DFT results

## K₃Ca₂BiO₆ [C2/m, #12]
r2SCAN results
bulk modulus K: 75 GPa

## CoGa₄Al [I4/mcm, #140]
r2SCAN results
bulk modulus K: 101 GPa

## Fe₅B₂ [Cmmm, #65]
r2SCAN results
bulk modulus K: 208 GPa

## orthorhombic yttrium tungstate
r2SCAN results
bulk modulus K: 34 GPa

## Cu₃Sc₃Te₈ [R3̄m, #166]
r2SCAN results
bulk modulus K: 55 GPa

## SrNi₂Si [P6₃/mmc, #194]
r²SCAN+rVV10 results
bulk modulus K: 89 GPa

## CaPbTe2 [I41/amd]
r²SCAN+rVV10 results
bulk modulus K: 43 GPa

## Sc6FeSb2 [P-62m]
r2SCAN results
bulk modulus K: 75 GPa